Calculated properties

Compound & Space group & Functional & Electronic permittivity by independent particles & Absorption coefficient at 589 nm [per μm] \\
\hline
double perovskite Ba2MnWO6 & Fm-3m & r²SCAN+U with independent particles and r²SCAN+U's gap & 4.91 & 0.00 \\